WSiO5 in C2/c, conduction-band electrons by HSE06 + spin-orbit coupling → thermoelectric power at 600 K and a carrier density of 1e+18 cm⁻³ -718 μV/K, thermoelectric power at 600 K and a carrier density of 1e+19 cm⁻³ -520 μV/K, thermoelectric power at 600 K and a carrier density of 1e+20 cm⁻³ -324 μV/K, thermoelectric power at 600 K and a carrier density of 1e+21 cm⁻³ -139 μV/K
Zn2SnTe4 in P-42m, valence-band holes by r2SCAN + spin-orbit coupling (remark: The undoped crystal's own electrons and holes change the coefficient by 10 μV/K or more up to 10¹⁹ per cm³ at 300 K, up to 10²⁰ at 600 K and up to 10²⁰ at 900 K, and the second set's often at heavier doping and lower temperature too. Those values, of which some even have their sign reversed, hang on the gap, and on giving electrons and holes the same relaxation time. r2SCAN usually makes a gap too narrow. HSE06 gives these bands a gap of 0.19 eV) → thermoelectric power at 600 K and a carrier density of 1e+18 cm⁻³ -56 μV/K, thermoelectric power at 600 K and a carrier density of 1e+19 cm⁻³ -7 μV/K, thermoelectric power at 600 K and a carrier density of 1e+20 cm⁻³ 162 μV/K, thermoelectric power at 600 K and a carrier density of 1e+21 cm⁻³ 81 μV/K
Ba2ZnB6O12 in P-1, valence-band holes by HSE06 + spin-orbit coupling → thermoelectric power at 600 K and a carrier density of 1e+18 cm⁻³ 694 μV/K, thermoelectric power at 600 K and a carrier density of 1e+19 cm⁻³ 495 μV/K, thermoelectric power at 600 K and a carrier density of 1e+20 cm⁻³ 296 μV/K, thermoelectric power at 600 K and a carrier density of 1e+21 cm⁻³ 87 μV/K
Zr2ON2 in P1, conduction-band electrons by HSE06 + spin-orbit coupling → thermoelectric power at 600 K and a carrier density of 1e+18 cm⁻³ -533 μV/K, thermoelectric power at 600 K and a carrier density of 1e+19 cm⁻³ -336 μV/K, thermoelectric power at 600 K and a carrier density of 1e+20 cm⁻³ -155 μV/K, thermoelectric power at 600 K and a carrier density of 1e+21 cm⁻³ -35 μV/K